Simulation summary

* theta-aluminum oxide, vacancy–vacancy defect pair (V(O)–V(O)), charge +1, spin 1/2, on the O site with 3 Al at a mean 1.83 Å and the O site with 3 Al at a mean 1.79 Å, about C1 symmetry, nucleus: Al with 3 O at 1.77 to 1.82 Å, 2.62 Å from the atom with the most spin: DD-PBE0 on HSE06 geometries (remark: this charge is never the stable one) quadrupole coupling eQVzz/h of ²⁷Al 9.94 MHz, net spin on the atom (in its Voronoi cell) 0.082 electrons
* AlN (aluminum nitride), Be–vacancy defect pair (Be(Al)–V(N)), charge +1, spin 1/2, about Cs symmetry, nucleus: Al with 3 N at 1.82 to 1.83 Å, 3.45 Å from the atom with the most spin: DD-PBE0 on HSE06 geometries quadrupole coupling eQVzz/h of ²⁷Al 27.4 MHz, net spin on the atom (in its Voronoi cell) 0.145 electrons